Computed values

polar orthorhombic (Pca21) Hf0.5Zr0.5O2 with S on 3.12% of the anion sites (at zero stress, one Hf16Zr16O62S2 SQS realization, spatially uniform switching, roles of polar and spacer layers exchanged) was studied in DFT (LDA) (remark: the same calculation in r2SCAN+rVV10 missed its lab check; real films switch at far lower fields), where its intrinsic coercive field from the path's steepest slope (forward) equals 15.5 MV/cm and its intrinsic coercive field from the path's steepest slope (backward) equals 11.6 MV/cm.
orthorhombic Pca2₁ ZrO2 ((111)-oriented film under 0% epitaxial (biaxial) strain, coherent switching in which polar and spacer layers interchange) was studied in DFT-r2SCAN (remark: the same calculation in r2SCAN+rVV10 missed its lab check; real films switch at far lower fields), where its intrinsic coercive field from the path's steepest slope (forward) equals 10.2 MV/cm and its intrinsic coercive field from the path's steepest slope (backward) equals 10.6 MV/cm.
Within r²SCAN+rVV10, wurtzite GaN co-doped with Zn (25% of cation sites) and Ti (25% of cation sites) (stress-free, single Ga24Zn12Ti12N48 special quasirandom structure, collective polarization reversal through the hexagonal-BN-like intermediate) (remark: this method missed its lab check; real films switch at far lower fields) is found to have an intrinsic coercive field from the path's steepest slope (forward) of 22.5 MV/cm and an intrinsic coercive field from the path's steepest slope (backward) of 21.0 MV/cm.
Ca-substituted polar orthorhombic ZrO2 with Ca on 3.12% of cation sites and 1.56% of the O sites vacant to compensate it ((111) thin film, in-plane biaxial strain -3%, one Zr31CaO63 quasirandom supercell, homogeneous ferroelectric switching along the Pbcm path in which O²⁻ penetrates the cation planes) was studied in DFT-r2SCAN (remark: the same calculation in r2SCAN+rVV10 missed its lab check; real films switch at far lower fields), where its intrinsic coercive field from the path's steepest slope (forward) equals 13.2 MV/cm and its intrinsic coercive field from the path's steepest slope (backward) equals 15.6 MV/cm.